DFT results

orthorhombic O12 Sc1 Y7 [I2_12_12_1, orthorhombic] / HSE06 hybrid DFT / theoretical least direct gap: 5.75 eV
PtBTe3 [R-3] / HSE06+D3 / net moment: 0.00 μB/atom
CsHgSbSe3 [Cmcm] / r2SCAN meta-GGA / volume: 32.1 Å³/atom
Mg3Mn2Co2H12 [Pm] / r2SCAN meta-GGA / theoretical band gap: 0.00 eV
tetragonal F4 Li2 Mn3 O2 [P-4m2, tetragonal] / r2SCAN+U / density: 3.69 g/cm³ / energy above competing phases: 105 meV/atom
tetragonal Co1 Mn1 Si2 Sm1 [I-4m2, tetragonal] / r2SCAN meta-GGA (remark: 4f moments left out) / largest atomic moment: 3.06 μB / magnetisation: 0.00 T / size of the spin polarisation at Fermi level: 0.0 % / lead of parallel spins over the best other order: -19 meV per magnetic atom
Ca2ThS3 [P-3m1] / r2SCAN+rVV10 / volume: 22.8 Å³/atom
rhombohedral O2 Sc1 Tl1 [R-3m, rhombohedral] / HSE06 hybrid DFT / theoretical least direct gap: 1.75 eV
rhombohedral B2 N1 Ti2 [R-3m, rhombohedral] / DFT (PBE) / energy of formation: -1.30 eV/atom
rhombohedral Al3 Fe1 O6 [R3, rhombohedral] / r2SCAN+U (remark: the magnetic order is undecided) / largest atomic moment: 3.95 μB / magnetisation: 0.65 T / lead of parallel spins over the best other order: 0.0 meV per magnetic atom
orthorhombic Fe1 O5 Sr4 [Pmmm, orthorhombic] / r2SCAN+U / density: 5.05 g/cm³ / energy above competing phases: 22 meV/atom
tetragonal O7 Si1 V2 [P4_2/m, tetragonal] / r2SCAN+U / volume: 27.6 Å³/atom
hexagonal Ni3 Pt2 Th1 [P6/mmm, hexagonal] / r2SCAN meta-GGA / energy of formation: -0.67 eV/atom
hexagonal Au1 Sn1 Tb1 [P6_3mc, hexagonal] / r2SCAN meta-GGA / shear modulus: 48 GPa / Young's modulus: 121 GPa
triclinic Al1 Cr1 O7 V1 [P1, triclinic] / r2SCAN+U / density: 3.23 g/cm³ / energy above competing phases: 27 meV/atom
monoclinic ordered ZrI1.5Cl0.5 [P2_1/m, monoclinic] / r2SCAN+rVV10 / volume: 29.8 Å³/atom